Simulation summary

clean Ru(0001), tricarbonyl(trimethylenemethane)ruthenium adsorbed on a full inhibitor layer of 2,2,6,6-tetramethyl-3,5-heptanedione (enol) (bound by Hthd → C11H19O2* + ½ H2; 1.9 per nm²), supercell area of 1.57 nm² / transition-state theory on optB88-vdW//r²SCAN+rVV10 (remark: not checked against measurements; the adsorbed precursor has a lower state, perhaps behind a barrier; with estimated vibrations) / molecular desorption activation energy from the local Arrhenius slope at 250 °C 0.62 eV / log10 of the molecular desorption rate constant in s⁻¹ at 150 °C 10.1 / log10 of the molecular desorption rate constant in s⁻¹ at 250 °C 11.6 / log10 of the molecular desorption rate constant in s⁻¹ at 350 °C 12.5
amorphous Al₂O₃ with 7.2 OH/nm², MoO2Cl2 adsorbed on a full inhibitor layer of CF3COOH (bound by CF3COOH + OH* → C2O2F3* + H2O; 3.6 per nm²), supercell area of 1.11 nm² / transition-state theory on r²SCAN+rVV10 (remark: not checked against measurements; one patch of a glass that a learned potential made; the slab has a lower form; with estimated vibrations) / molecular desorption activation energy from the local Arrhenius slope at 400 °C 0.77 eV / log10(A_des / s⁻¹) for molecular desorption at 400 °C 17.7 / log10 of the molecular desorption rate constant in s⁻¹ at 250 °C 10.3 / log10 of the molecular desorption rate constant in s⁻¹ at 400 °C 12.0 / log10 of the molecular desorption rate constant in s⁻¹ at 550 °C 13.0
a-SiO₂ with 4.1 F/nm², RuO4 adsorbed, supercell area of 1.45 nm² / transition-state theory on ωB97M-V//r²SCAN+rVV10 (remark: not checked against measurements; one patch of a glass that a learned potential made; the slab has a lower form) / molecular desorption activation energy from the local Arrhenius slope at 250 °C 0.39 eV / log10 of the molecular desorption rate constant in s⁻¹ at 150 °C 10.5 / log10 of the molecular desorption rate constant in s⁻¹ at 250 °C 11.4 / log10 of the molecular desorption rate constant in s⁻¹ at 350 °C 12.0 / log10 of the molecular desorption rate constant in s⁻¹ at 450 °C 12.4
clean Mo(110), bis(ethylbenzene)molybdenum adsorbed on a full inhibitor layer of 3-hexyne (bound by hexyne → C6H9* + ½ H2; 3.3 per nm²), supercell area of 1.54 nm² / transition-state theory on optB88-vdW//r²SCAN+rVV10 (remark: not checked against measurements; a structure isn't fully relaxed; with estimated vibrations) / molecular desorption activation energy from the local Arrhenius slope at 250 °C 0.91 eV / log10 of the molecular desorption rate constant in s⁻¹ at 150 °C 7.6 / log10 of the molecular desorption rate constant in s⁻¹ at 250 °C 9.7 / log10 of the molecular desorption rate constant in s⁻¹ at 350 °C 11.1
OH-covered Cu₂O(100) (5.6 bridging OH per nm²), a model for native Cu oxide, MoCl5 adsorbed on a full inhibitor layer of butylphosphonic acid (bound by BuPO3H2 + OH* → PC4H10O3* + H2O; 5.6 per nm²), supercell area of 1.43 nm² / transition-state theory on optB88-vdW//r²SCAN+rVV10 (remark: not checked against measurements; the adsorbed precursor is ionized, so this holds only at about one per cell; with estimated vibrations) / molecular desorption activation energy from the local Arrhenius slope at 400 °C 0.74 eV / log10 of the molecular desorption rate constant in s⁻¹ at 250 °C 9.4 / log10 of the molecular desorption rate constant in s⁻¹ at 400 °C 11.0 / log10 of the molecular desorption rate constant in s⁻¹ at 550 °C 12.0
amorphous HfO₂ with 6.7 OH/nm², (2,4-dimethylpentadienyl)(ethylcyclopentadienyl)ruthenium adsorbed, supercell area of 1.19 nm² / transition-state theory on rev-vdW-DF2//r²SCAN+rVV10 (remark: not checked against measurements; one patch of a glass that a learned potential made) / molecular desorption activation energy from the local Arrhenius slope at 250 °C 1.02 eV / log10 of the molecular desorption rate constant in s⁻¹ at 150 °C 5.8 / log10 of the molecular desorption rate constant in s⁻¹ at 250 °C 8.2 / log10 of the molecular desorption rate constant in s⁻¹ at 350 °C 9.7 / log10 of the molecular desorption rate constant in s⁻¹ at 450 °C 10.8
GaN(0001) surface terminated by OH on three quarters of the top Ga and by H₂O on the remaining quarter, butanethiol adsorbed, supercell area of 1.05 nm² / transition-state theory on r²SCAN+rVV10 (remark: not checked against measurements; the polar slab has an unscreened field; the slab has a lower form) / molecular desorption activation energy from the local Arrhenius slope at 250 °C 0.55 eV / log10(A_des / s⁻¹) for molecular desorption at 250 °C 17.3 / log10 of the molecular desorption rate constant in s⁻¹ at 150 °C 10.8 / log10 of the molecular desorption rate constant in s⁻¹ at 250 °C 12.1 / log10 of the molecular desorption rate constant in s⁻¹ at 350 °C 12.9
hydroxylated m-ZrO₂(1̄11) surface (4.5 bridging OH/nm²), bis(ethylcyclopentadienyl)ruthenium adsorbed on a full inhibitor layer of 3-hexyne (bound by hexyne + H* → C6H11*; 3.0 per nm²), supercell area of 1.33 nm² / transition-state theory on HSE06-D3(BJ)//r²SCAN+rVV10 (remark: not checked against measurements; with estimated vibrations) / molecular desorption activation energy from the local Arrhenius slope at 250 °C 0.58 eV / log10 of the molecular desorption rate constant in s⁻¹ at 150 °C 11.3 / log10 of the molecular desorption rate constant in s⁻¹ at 250 °C 12.7
amorphous Si₃N₄ surface with 4.3 NH₂ nm⁻² and 4.3 NH nm⁻², dicarbonyl(cyclopentadienyl)(ethyl)ruthenium adsorbed, supercell area of 1.16 nm² / transition-state theory on optB88-vdW//r²SCAN+rVV10 (remark: not checked against measurements; one patch of a glass that a learned potential made; the slab has a lower form) / molecular desorption activation energy from the local Arrhenius slope at 250 °C 0.82 eV / log10 of the molecular desorption rate constant in s⁻¹ at 150 °C 7.9 / log10 of the molecular desorption rate constant in s⁻¹ at 250 °C 9.8 / log10 of the molecular desorption rate constant in s⁻¹ at 350 °C 11.0 / log10 of the molecular desorption rate constant in s⁻¹ at 450 °C 11.9
clean Cu(111), triethylaluminium adsorbed, supercell area of 0.88 nm² / transition-state theory on optB88-vdW//r²SCAN+rVV10 (remark: not checked against measurements; crowded by its periodic images) / molecular desorption activation energy from the local Arrhenius slope at 250 °C 1.06 eV / log10 of the molecular desorption rate constant in s⁻¹ at 150 °C 5.8 / log10 of the molecular desorption rate constant in s⁻¹ at 250 °C 8.2 / log10 of the molecular desorption rate constant in s⁻¹ at 350 °C 9.8 / log10 of the molecular desorption rate constant in s⁻¹ at 450 °C 10.9
amorphous Ta₂O₅ with 4.7 OH/nm², H2 adsorbed on a full inhibitor layer of butylphosphonic acid (bound by BuPO3H2 + OH* → PC4H10O3* + H2O; 4.7 per nm²), supercell area of 1.27 nm² / transition-state theory on r²SCAN+rVV10 (remark: this method missed its lab check on layers' densities and losses; one patch of a glass that a learned potential made; the reference surface relaxed to a lower form; the slab has a lower form) / molecular desorption activation energy from the local Arrhenius slope at 250 °C 0.05 eV / log10(A_des / s⁻¹) for molecular desorption at 250 °C 13.4 / log10 of the molecular desorption rate constant in s⁻¹ at 150 °C 12.8 / log10 of the molecular desorption rate constant in s⁻¹ at 250 °C 12.9 / log10 of the molecular desorption rate constant in s⁻¹ at 350 °C 13.0 / log10 of the molecular desorption rate constant in s⁻¹ at 450 °C 13.0
clean W(110), WCl5 adsorbed on a full inhibitor layer of butanethiol (bound by BuSH → C4H9* + S* + ½ H2; 2.7 per nm²), supercell area of 1.48 nm² / transition-state theory on rev-vdW-DF2//r²SCAN+rVV10 (remark: not checked against measurements; it binds more strongly between the inhibitors; the adsorbed precursor is ionized, so this holds only at about one per cell; with estimated vibrations) / molecular desorption activation energy from the local Arrhenius slope at 400 °C 1.14 eV / log10 of the molecular desorption rate constant in s⁻¹ at 250 °C 5.9 / log10 of the molecular desorption rate constant in s⁻¹ at 400 °C 8.4 / log10 of the molecular desorption rate constant in s⁻¹ at 550 °C 10.0
bare TiN(100), MoCl5 adsorbed on a full inhibitor layer of benzenethiol (bound by PhSH → C6H5S* + ½ H2; 2.8 per nm²), less one molecule per cell,, 1.78 nm² cell / transition-state theory on r²SCAN+rVV10 (remark: not checked against measurements; the inhibitors move aside, over an unknown barrier; with estimated vibrations) / molecular desorption activation energy from the local Arrhenius slope at 400 °C 5.34 eV / log10(A_des / s⁻¹) for molecular desorption at 400 °C 19.3 / log10 of the molecular desorption rate constant in s⁻¹ at 250 °C -32.2 / log10 of the molecular desorption rate constant in s⁻¹ at 400 °C -20.7 / log10 of the molecular desorption rate constant in s⁻¹ at 550 °C -13.4
Si(100)(2×1) saturated with one OH/H pair per dimer (all OH on one side of the row), (dimethylamino)trimethylsilane adsorbed, supercell area of 1.18 nm² / transition-state theory on optB88-vdW//r²SCAN+rVV10 (remark: not checked against measurements) / molecular desorption activation energy from the local Arrhenius slope at 250 °C 0.87 eV / log10 of the molecular desorption rate constant in s⁻¹ at 150 °C 7.5 / log10 of the molecular desorption rate constant in s⁻¹ at 250 °C 9.5 / log10 of the molecular desorption rate constant in s⁻¹ at 350 °C 10.8 / log10 of the molecular desorption rate constant in s⁻¹ at 450 °C 11.8
(0001) surface of wurtzite CoO bearing 5.7 bridging OH groups per square nanometre, representing cobalt native oxide, MoCl5 adsorbed on a full inhibitor layer of acetylacetone (enol) (bound by Hacac + OH* → C5H7O2* + H2O; 2.8 per nm²), supercell area of 1.40 nm² / transition-state theory on rev-vdW-DF2//r²SCAN+rVV10 (remark: not checked against measurements; a surface atom is drawn up, over an unknown barrier; its electronic state is in doubt; this method nearly closes the oxide's gap; with estimated vibrations) / molecular desorption activation energy from the local Arrhenius slope at 400 °C 2.95 eV / log10 of the molecular desorption rate constant in s⁻¹ at 250 °C -10.8 / log10 of the molecular desorption rate constant in s⁻¹ at 400 °C -4.4 / log10 of the molecular desorption rate constant in s⁻¹ at 550 °C -0.4